Computed values

[r²SCAN] NaErPd6O8 [Pm-3]: theoretical density = 8.38 g/cm3, formation energy ΔEcp relative to the most competing phases = -30 meV/atom
[r²SCAN] Lu15In4HfN20 [R3m, no. 160]: theoretical density = 11.28 g/cm3, formation energy ΔEcp relative to the most competing phases = 41 meV/atom, cohesive energy Ec = 6.05 eV per atom, total density of states (TDOS) at EF = 0.06 per eV per atom
[r²SCAN] chalcopyrite LiGaTe2: r2SCAN electronic dielectric constant = 6.63
[r2SCAN+rVV10] ZnAlAsSe [R3m, no. 160], (01-18) facet: surface energy σ = 0.78 J/m²
[r2SCAN+rVV10] KLaCo3Ge3 [P4/nmm]: theoretical density = 5.58 g/cm3, formation energy ΔEcp relative to the most competing phases = 73 meV/atom, cohesive energy Ec = 4.38 eV per atom, total density of states (TDOS) at EF = 0.52 per eV per atom
[GGA-PBEsol] Hf4TaC5 [R-3m, no. 166]: formation enthalpy = -0.95 eV per atom
[HSE06] RbBiSe2 [P63/mmc, no. 194]: calculated bandgap = 1.67 eV
[r2SCAN+U] Fe3(BO3)2 [Pnnm, no. 58]: modulus of rigidity = 54 GPa, modulus of elasticity in tension = 144 GPa
[HSE06] Li4BiNb3O12 [R3, no. 146]: calculated bandgap = 3.44 eV
[r²SCAN] Sr2AgO3 [Immm, no. 71]: modulus of rigidity = 51 GPa, modulus of elasticity in tension = 130 GPa
[r²SCAN] SrCu2Al [R-3m], (0001) surface: E_vac − EF = 2.42 eV
[r²SCAN] Gd2MoO6 [I41/acd, no. 142]: bulk modulus K = 120 GPa
[r2SCAN+U] Ba3La7Cr7Ti3O30 [P1, no. 1]: theoretical density = 6.53 g/cm3, formation energy ΔEcp relative to the most competing phases = 8 meV/atom
[r2SCAN+rVV10] Cs2K2Mg3F10 [I4/mmm, no. 139]: calculated bandgap = 7.53 eV
[r2SCAN+rVV10] Ba4CuAgBi2 [P4/mmm, no. 123]: formation enthalpy = -0.69 eV per atom
[HSE06] HfZrSe2S2 [P3m1, no. 156]: calculated bandgap = 1.32 eV
[r²SCAN] PbO2 [Pnma, no. 62]: Wulff shape elongation = 1.31, equilibrium crystal shape (ECS) flatness = 1.24, fractional area of the dominant set of symmetry-equivalent faces on the Wulff polyhedron = 49 %, mean surface energy of the equilibrium morphology = 0.62 J/m², nanoparticle formation energy (size 5 nm) = -0.829 eV per atom, equilibrium crystal shape (ECS) sphericity Ψ = 0.88
[HSE06] YInSe2 [R-3m, no. 166]: calculated lowest direct bandgap = 2.10 eV, calculated SOC-corrected band gap = 1.22 eV
[r²SCAN] BaIrSi [P213]: total magnetic moment per atom = 0.00 μB/atom
[r²SCAN] NiPt2Sn3 [P63/mmc, no. 194]: theoretical density = 11.62 g/cm3, formation energy ΔEcp relative to the most competing phases = -3 meV/atom, cohesive energy Ec = 4.79 eV per atom, total density of states (TDOS) at EF = 0.38 per eV per atom
[GGA-PBEsol] WSi2 [C2/m, no. 12], single arsenic impurity atom: solution enthalpy ΔH_sol of arsenic = 0.88 eV, enthalpy of dissolution per As atom at saturation = 0.93 eV, V(cell with one As solute) − V(pristine cell) = 3.2 Å³, solution enthalpy difference (at saturation minus from the element) = 0.05 eV
[r²SCAN] Ag2SiSe3 [Imm2, no. 44]: total magnetic moment per atom = 0.00 μB/atom
[r2SCAN+rVV10] NaBiS2 [P41212, no. 92]: cell volume per atom = 23.4 Å³ per atom
[HSE06] LiFeO2 [Fd-3m, no. 227]: calculated bandgap = 2.32 eV